DFT results

At the SCAN level, 1T-VSe$_2$ (+1.6% biaxial strain in the (0001) plane, other dimensions held) shows a calculated band gap of 0.0 eV.
At the TASK level, ZnSiN2 in R3m shows a calculated band gap of 1.9 eV.
According to DFT-HSE06, Ba2Ta2O7 in Imma has a calculated band gap of 4.5 eV.
According to HISS, Mn3GaC in Pm-3m has a calculated band gap of 0.0 eV.
At the DFT-HSE06 level, Li$_2$AgAl in F$\bar{4}$3m shows a calculated band gap of 0.0 eV.
At the vdW-DF-cx level, TiNbRu$_4$Rh$_2$Al$_4$ in C2/m shows a calculated band gap of 0.0 eV.
At the revPBE0 level, ordered Ta$_{0.25}$Nb$_{0.75}$N in Cm shows a calculated band gap of 1.5 eV.
According to DFT-HSE06, Sr$_2$Zn$_4$InGaGe$_2$ in Amm2 (on the lattice of Sr2Zn4AlGaGe2) has a calculated band gap of 0.0 eV.